Calculated properties

* YFe2NiGa4 (R-3m): HSE03 calculated band-gap energy 0.0 eV
* monoclinic niobium tungsten sulfide NbWS4 (P2/m, No. 10): rev-vdW-DF2 n at 193 nm 1.962, absorption index k at 193 nm 2.263, lowest zone-center optical phonon frequency (negative if imaginary) 78.03 cm⁻¹
* hexagonal ReIr3 intermetallic (P63/mmc, No. 194): MS1 average volume per atom 14 Å³/atom
* orthorhombic scandium aluminum telluride ScAlTe3 (Cmc21, No. 36): r²SCAN+D3(BJ) average volume per atom 31 Å³/atom
* monoclinic WNbTaHfSi2 (Cm, No. 8): PBEsol+DMFT calculated band-gap energy 0.0 eV
* tetragonal Cr2NiAu intermetallic (P4/mmm, No. 123), [110] axis strained uniaxially by -1.2%: PBEsol length of lattice vector a 3.597 Å, unit-cell parameter c 3.928 Å, crystallographic density D_x 11.75 g/cm^3, mean nearest-neighbour distance 2.528 Å, shortest Cr–neighbor distance in the first coordination shell 2.528 Å, longest center-to-vertex distance in the Cr coordination polyhedron 2.663 Å
* tetragonal nickel silicide Ni8Si (I4/mmm, No. 139): optB88-vdW (remark: doubtful: it includes the strain energy of another functional's geometry) formation enthalpy -0.2 eV atom⁻¹
* tetragonal niobium ruthenium platinum silicide Nb4Ru3PtSi8 (I-42m, No. 121): PBEsol average volume per atom 15 Å³/atom
* Ni5Al6 (Immm): HSE12s average volume per atom 12 Å³/atom
* tetragonal calcium platinum boride CaPt3B (P4mm, No. 99): AM05 formation enthalpy -0.7 eV atom⁻¹
* monoclinic aluminum scandium indium nitride AlSc6InN8 (C2/m, No. 12): PBEsol formation enthalpy -1.7 eV atom⁻¹
* YPd2Tl3 (P6/mmm): PET-OMAD-S (machine-learned potential) single-crystal elastic constant C44 32.74 GPa, ν (Hill average) 0.357, polycrystalline longitudinal sound velocity 3.329 km s⁻¹, transverse elastic wave velocity in the polycrystal 1.572 km s⁻¹, Debye characteristic temperature from elastic data 187.6 K
* orthorhombic lithium selenide LiSe (Cmce, No. 64): PBEsol (remark: doubtful: it relaxed to a cell whose proportions differ from the given one's by over 8%) average volume per atom 18 Å³/atom
* hexagonal barium copper silver antimonide Ba2CuAgSb2 (P-6m2, No. 187), [11-20] axis strained uniaxially by -2%: r2SCAN ΔE vs. the undeformed cell 3.515 meV/atom, uniaxial tensile stress (negative in compression) -1.795 GPa
* tetragonal LaPd2Zn2 intermetallic (I4/mmm, No. 139): HSE06 single-crystal elastic constant C33 116.3 GPa, single-crystal elastic constant C44 21.92 GPa, ν (Hill average) 0.411, polycrystalline longitudinal sound velocity 3.718 km s⁻¹, transverse elastic wave velocity in the polycrystal 1.443 km s⁻¹, Debye characteristic temperature from elastic data 180.4 K
* tetragonal strontium copper manganese germanide SrCuMnGe2 (I-4m2, No. 119): MACE-MPA-0 (machine-learned potential) arithmetic mean of the Voigt and Reuss shear moduli 37.17 GPa, Hill Young's modulus E_H 92.56 GPa, single-crystal elastic constant C11 114.0 GPa, single-crystal elastic constant C12 17.89 GPa, single-crystal elastic constant C13 46.65 GPa, single-crystal elastic constant C33 94.53 GPa
* tetragonal zirconium platinum ruthenium silicide Zr2PtRu3Si4 (P-4m2, No. 115): HISS+SOC calculated band-gap energy 0.0 eV
* orthorhombic potassium cobalt telluride K2CoTe2 (Ibam, No. 72), spin polarisation off: optB88-vdW (remark: doubtful: the average over energy may be far from the value at the Fermi level itself, and can even change the other way) density of states within about 0.4 eV of the Fermi energy 0.984 states/eV per atom
* Ba2Zn2AsSbF2 (P4mm): PET-MAD-S 1.6 (machine-learned potential) single-crystal elastic constant C44 32.14 GPa, ν (Hill average) 0.267, polycrystalline longitudinal sound velocity 3.785 km s⁻¹, transverse elastic wave velocity in the polycrystal 2.135 km s⁻¹, Debye characteristic temperature from elastic data 249.5 K
* Sn3Si5 (Pmm2): PBEsol formation enthalpy 0.1 eV atom⁻¹
* monoclinic vanadium titanium carbide VTi5C6 (C2/m, No. 12): PBEsol average volume per atom 10 Å³/atom
* triclinic potassium rubidium lithium telluride KRb3Li4Te4 (P-1, No. 2): HSE06 crystallographic density D_x 3.621 g/cm^3, mean nearest-neighbour distance 3.106 Å, length of lattice vector a 9.307 Å, unit-cell parameter b 9.308 Å, unit-cell parameter c 9.840 Å
* trigonal ordered Sr0.5Ca0.5O (P-3m1, No. 164): HSE06 crystallographic density D_x 4.335 g/cm^3, mean nearest-neighbour distance 2.481 Å, length of lattice vector a 3.427 Å, unit-cell parameter c 24.05 Å
* Ca3Ga (P4/mmm): PBEsol calculated band-gap energy 0.0 eV